Computed values

PBE predicts that the (10-10) surface of hcp Ni [P63/mmc] (6.5 Å film) has an electron work function of 5.0 eV. Experimentally, Ni (Fm-3m) has a work function of 5.1 eV.
r²SCAN predicts that HfZrSi2 [Pmn21] has a density of electronic states g(E) within roughly 0.2 eV on either side of the Fermi level of 0.211 states/eV per atom.
PBE+D3(BJ) gives a neutral Br monovacancy in a sheet of copper(II) bromide (CuBr2) (36-atom simulation cell) (remark: doubtful: the cells may be in different spin or electronic states, so their differences needn't come from the stated change) a density of electronic states g(E) within roughly 0.4 eV on either side of the Fermi level of 0.760 states/eV per atom.
AM05 predicts that a (010)-oriented surface of orthorhombic GaAl4Sb5 [Imm2] (10.9 Å thick film) has an electron affinity of 4.0 eV.